With RPBE + a Boltzmann size-effect model, we obtain for B2V3 [P4/mbm] (single-crystalline, specularity parameter p = 0, average over crystal orientations) (remark: not checked against measurements; its bulk resistivity comes from a calculation that missed its lab check) a film resistivity ρ at t = 5 nm, T = 295 K of 24.9 μΩ cm, a film resistivity ρ at t = 10 nm, T = 295 K of 18.1 μΩ cm, a film resistivity ρ at t = 20 nm, T = 295 K of 14.5 μΩ cm and a film resistivity ρ at t = 50 nm, T = 295 K of 12.2 μΩ cm.